Calculated properties

compound  space group  system  method  remark  result
gas-phase dissociative electron attachment e⁻ + SiMe3(acac) → SiMe2(acac) + CH3⁻  -  acac: acetylacetonato  PBE0-D3(BJ)//ωB97X-D3(BJ)  not checked against measurements  E$_{th}$ (thermochemical, 0 K) 1.80 eV
aluminum antimonide  F$\bar{4}$3m  coherent twin boundary on (111), ortho-twin, ε$_⊥$ = −3%, work term at constant σ$_⊥$ included, boundary spacing 34 Å  TASK on r2SCAN geometries  not checked against measurements  calculated band gap of the unfaulted crystal 1.850 eV
reaction CFCl(g) + e⁻ → CF⁺(g) + Cl(g) + 2e⁻  -  -  PBE0-D3(BJ)//ωB97X-D3(BJ)  -  E$_{th}$ (thermochemical, 0 K) 12.85 eV
gas-phase reaction SiCl3(CH2CH2CH3) + SiH3OH → SiCl2(OSiH3)(CH2CH2CH3) + HCl  -  second reactant: a molecular model of a lone silanol, in its smallest model; surface modeled: silica  ωB97M-V//ωB97X-D3(BJ)  not checked against measurements; part of the path wasn't followed, so the barrier may be higher  Δ‡H at 298 K (singlet PES, referenced to separated reactants) 58.0 kJ mol⁻¹